Calculated properties

Compound & Space group & Case & Method & Remark & Result \\
\hline
SnSiTe & P4/nmm & P at the Te position (P(Te)), 1 in 8 & rVV10 & - & near-Fermi-level density of states (DOS, window half-width ≈ 0.4 eV) 0.476 states/eV per atom \\
GeP & - & Te substituting for P (site 1 of 3) in a sheet, 1 in 18 & MACE-MPA-0+D3(BJ) (machine-learned potential) & - & substitution energy E_sub -0.1 eV \\
Zn2PBr & R3m & 2D sheet, 4 layers & LDA & - & computed energy band gap 0.0 eV \\
SiSn (010) surface & Imm2 & 8.4 Å film, hydrogen-capped & LDA & - & distance between the slab's top and bottom atomic planes, not counting H 6.296 angstrom; shortest distance between non-H atoms 2.409 angstrom \\
PdNiGe2 & Pmc21 & (010) surface, 6.0 Å film & GGA-PBEsol & - & mean NN distance 2.410 angstrom; z_max − z_min of the slab's atomic positions 4.743 angstrom; minimum atomic pair distance r_min 2.396 angstrom \\
PbSnSe2 (11-20) surface & R-3m & 4.3 Å film & PET-OMat-S (machine-learned potential) & - & E_surf 0.2 J/m^2 \\
Bi2Sb2SeTe5 & Pm & 2D sheet, 3 layers & rVV10 & doubtful & ionization potential (IP) 5.0 eV \\
Sn3S2Se4 & C2/m & - & GGA-PBE & doubtful & direction-averaged hole mass mh (harmonic mean) 1.024 m0 \\
cassiterite (tin dioxide) & - & (100) facet, 4.8 Å film & PET-OMAD-S (machine-learned potential) & - & E_surf 1.3 J/m^2 \\
MgZn2O3 & P3m1 & neutral Zn vacancy (V(Zn)) (site 2 of 4), 36-atom cell & GGA-PBEsol & doubtful: the moment doesn't fit the electron count, so bands are partly filled on this k-mesh & total spin moment per cell 1.39 μ_B; maximum atom-resolved spin moment 0.316 μ_B \\
RbKRhF6 & F-43m & neutral interstitial F (F(i)), 36-atom cell & GGA-PBEsol & - & total spin moment per cell 5 μ_B; maximum atom-resolved spin moment 0.768 μ_B \\
SnSiGe2 & R3m & - & GGA-PBEsol & doubtful & near-Fermi-level density of states (DOS, window half-width ≈ 0.2 eV) 0.056 states/eV per atom \\